* ordered Mg₀.₅Zn₀.₅MoN₂ [P-3m1], -1.2% uniaxial deformation along [0001]: DFT (r2SCAN) lattice parameter a 2.907 Å, cell length c 10.70 Å, density ρ 7.157 g/cm^3, mean nearest-neighbour distance 2.132 Å, shortest Mo nearest-neighbour distance 2.114 Å, largest Mo–ligand distance in the first coordination shell 2.124 Å
* Zn₃SeTe₂ [C222]: DFT (LDA) (remark: doubtful) hole effective mass m_h* harmonically averaged over directions 0.256 m_e
* RbKMoCl4Br2 [C2], -2.4% uniaxial strain along [001]: DFT-PBEsol magnetization M 0.22 μ_B/atom
* C₄H₉NS₃ [P2₁2₁2₁]: r²SCAN+D3(BJ) E_f -0.13 eV/atom
* HfNbCoGe₂ [C2/m]: DFT-PBEsol calculated energy band gap 0.00 eV
* Ti₃MoIr₄ [R-3m]: DFT-PBEsol mean density of states in a window of roughly ±0.2 eV centred on E_F 0.743 states/eV per atom
* Co4Ni3Ga [I4/mmm], +1% biaxial strain in the (001) plane: DFT (r2SCAN) mean density of states in a window of roughly ±0.2 eV centred on E_F 0.840 states/eV per atom, spin polarization ratio near the Fermi energy -65.47 %, largest local magnetic moment (spin contribution) 1.824 Bohr magnetons
* CTe2 [Pa-3]: rev-vdW-DF2 bulk modulus 8 GPa
* Ta4Se3S5 [Cm], Cm order with 50% unlike pairs: HISS+SOC calculated energy band gap 0.00 eV
* BaCa₂ZnSi₂O₈ [P-3m1]: DFT (r2SCAN) (remark: doubtful) hole effective mass m_h* harmonically averaged over directions 2.234 m_e
* Ta₂W₃Ga [Cmmm], cell parameters taken from Ta₂W₃Sn: BEEF-vdW mean density of states in a window of roughly ±0.2 eV centred on E_F 0.698 states/eV per atom
* vanadium (V) [Im-3m], +1.5% uniaxial deformation along [111]: hybrid DFT (HSE06) mean density of states in a window of roughly ±0.2 eV centred on E_F 1.304 states/eV per atom, Fermi velocity averaged over the Fermi surface 5.252 10⁵ m/s, energy relative to the unstrained structure -1.027 meV atom⁻¹, axial stress under uniaxial loading (tensile positive) -0.744 GPa
* RuRhNiAg [Cmm2]: DFT (r2SCAN) E_f 0.40 eV/atom
* Gd₂AgZn [P4/mmm], (001) in-plane biaxial strain of +1%: hybrid DFT (HSE06) mean density of states in a window of roughly ±0.2 eV centred on E_F 0.565 states/eV per atom, spin polarization ratio near the Fermi energy 16.13 %, largest local magnetic moment (spin contribution) 7.345 Bohr magnetons, energy relative to the unstrained structure 1.477 meV atom⁻¹, average in-plane stress (tensile positive) 0.887 GPa
* iodine trichloride (ICl₃) [P-1], under an applied pressure of 0.5 GPa: mTASK hole effective mass m_h* harmonically averaged over directions 2.244 m_e
* Ta₂Si₂CGe₃ [Cmm2]: DFT (r2SCAN) mean density of states in a window of roughly ±0.2 eV centred on E_F 0.533 states/eV per atom